First-principles data

With DFT-r2SCAN, we obtain for ordered AlP0.5As0.5 in Pmc21, orthorhombic a lowest optical phonon at the zone centre (negative if imaginary) of 80.17 cm⁻¹, a mean lattice thermal conductivity at 300 K of 48.98 W/(m K) and a mean lattice thermal conductivity at 300 K with a single isotope of each element of 48.98 W/(m K).
Calculations on B2NP in I-42d, tetragonal with DFT-PBEsol yield a lowest optical phonon at the zone centre (negative if imaginary) of 391.4 cm⁻¹, a mean electronic relative permittivity of 7.835, a long-wavelength refractive index (mean over directions) of 2.799 and a birefringence (extraordinary less ordinary index) of -0.007.